[r2SCAN] orthorhombic Cd4S3Se (Pmm2), Mn_Cd (next to 4 S), substitution level 1/16: energy of substitution = -0.56 eV
[LDA] trigonal GeSi3C3Sn (P3m1), Sb_Ge, substitution level 1/4 (remark: doubtful: it includes the strain energy of another functional's geometry): energy of substitution = 1.36 eV
[LDA] β-Bi2Ti4O11, Si_Bi, substitution level 1/4 (remark: doubtful: it includes the strain energy of another functional's geometry): energy of substitution = -0.80 eV
[PBEsol] trigonal InGa2P3 (P3m1), Cd_Ga (site 1 of 2), substitution level 1/8: energy of substitution = 1.33 eV
[PET-OMat-S (machine-learned potential)] HfZrGe2O8 (I-4), Ga substituting for Ge (site 1 of 2), 1 in 4: energy of substitution = 1.42 eV
[PBE] cuprostibite (Cu2Sb), Ag_Cu (12-fold site), -1.5% (001) epitaxial strain, dopant fraction 1/16: energy of substitution = 0.45 eV
[PBEsol] Ga3As2Sb (P3m1), Sn substituting for Sb, 1 in 4: energy of substitution = 0.54 eV
[r2SCAN] orthorhombic Cd3HgS4 (Amm2), Al_Hg, substitution level 1/4 (remark: doubtful): energy of substitution = -1.64 eV
[rVV10] romarchite (SnO), N_O, substitution level 1/16: energy of substitution = 3.71 eV
[SevenNet-l3i5 (machine-learned potential)] VWFe4Al2 (P4/mmm), Zn substituting for Fe, 1 in 16: energy of substitution = 0.84 eV
[WC] hexagonal Li3Sb (P63/mmc), Cd_Li (9-fold site), substitution level 1/18: energy of substitution = 1.23 eV
[PBE] TaMoSe4, Cl substituting for Se (next to 1 Mo and 2 Ta) in a sheet, 1 in 24: energy of substitution = -0.71 eV